Calculated properties

Within r2SCAN meta-GGA, the (100) surface of AlTa7N8 (space group Fm-3m) is found to have a surface energy of 1.22 J/m².
ordered inverse spinel MgIn2O4 (space group P4_122, no. 91) (temperature: 900, bands: hse06, carriers: electrons, doping: 19) was studied in r2SCAN's bands fitted to HSE06's (with spin-orbit coupling), where its SOC-included HSE06 gap of the input bands equals 3.06 eV.
Within r2SCAN, of the electrons alone, at long wavelengths, La2Bi4O9 (space group C2) is found to have a birefringence δ of 0.091 and a refractive index of 2.345.
Within r2SCAN meta-GGA, the (311) surface of InGa7As8 (space group F-43m) is found to have a surface energy of 0.84 J/m².
a (150)-oriented Ca2Au3In5 surface (space group Cmc2_1, no. 36) was studied in r2SCAN+rVV10, where its surface energy equals 1.04 J/m².
Within r2SCAN, for the best-conducting or the mean polarisation, Ba3Ru2O9 (space group R-3c, no. 167) is found to have an energy of the first plasmon for the polarisation of highest conductivity or averaged over polarisations of 1.07 eV.
Nb3AlC2 (space group P63/mmc) was studied in r2SCAN meta-GGA, where its density equals 6.79 g/cm³, its signed distance to the hull of all other phases (positive above) equals 0 meV per atom, its energy of cohesion equals 6.99 eV per atom and its D(EF) equals 0.24 per eV per atom.
Within r2SCAN+U, Cu6FeO8 (space group Fm-3m, no. 225) is found to have a K0 of 152 GPa.
Within Meep, on r2SCAN+rVV10, BaHgSn (space group P63/mmc) is found to have a wire-grid PER at 248 nm of 23.1 dB and a wire-grid polarizer transmittance at 248 nm of 44 %.
MnCo3Ge2 (space group P-3m1) was studied in r2SCAN, Reuss's bound at 300 K, where its Reuss bulk modulus KR at room temperature (r2SCAN) equals 176.0 GPa.
orthorhombic BiNbO4 was studied in phonons at Γ and the response to a field (r2SCAN+rVV10), where its effective polar phonon frequency in energy units equals 63 meV.
CsHgIn6 (space group R-3m, no. 166) was studied in r2SCAN, with independent particles, where its Im(ñ) of the film at 365 nm equals 3.28 and its index of refraction of the film at 365 nm equals 1.41.
Within G0W0 with spin-orbit coupling, ordered Mg0.5Zn0.5S (space group P-4m2, no. 115) is found to have a calculated energy band gap of 4.51 eV.
Within r2SCAN meta-GGA, La2Ni3Ge (space group P-6m2) is found to have a cell volume per atom of 20.1 Å³ per atom.
HgTeI (space group C2/m, no. 12) was studied in r2SCAN+rVV10, where its calculated energy band gap equals 0.88 eV.
Within r2SCAN+rVV10, SrBiO2Cl (space group Cmcm, no. 63) is found to have a shear modulus μ of 23 GPa and a Young's modulus of elasticity of 59 GPa.